Task: estimate the G0W0@r²SCAN, plus r²SCAN's shift by spin-orbit coupling result for chalcopyrite InAgSe$_2$ (I$\bar{4}$2d) (on the r2SCAN+rVV10 structure).
Answer: calculated minimum direct energy gap 1.05 eV
Experiment gives it a band gap of 1.24 eV (chalcopyrite, 300 K).

Q: What does HSE06 give for Mg incorporated on the Al sublattice next to Mg incorporated on the Al sublattice in rhombohedral AlLaO$_3$ (R$\bar{3}$c) (remark: the host may rearrange around Mg_Al–Mg_Al(0); a level of Mg_Al–Mg_Al may be missing)?
A: The binding energy for Mg$_\text{Al}^{0}$ + Mg$_\text{Al}^{0}$ → (Mg$_\text{Al}$–Mg$_\text{Al}$)$^{0}$ (energy released on pairing) is 0.45 eV.

Q: What does r²SCAN give for the 197Au Mössbauer spectrum of Mg$_2$Au$_2$Sn intermetallic (P4/mbm)?
A: The ΔE$_Q$(Au) is -1.07 mm/s, the principal EFG component V$_{zz}$ at the Au site is -8.99 ×10²¹ V/m² and the η$_Q$(Au) is 0.86.

Task: estimate the r²SCAN result for BaPt3Si (P4mm).
Answer: real dielectric function ε$_1$(633 nm) -0.51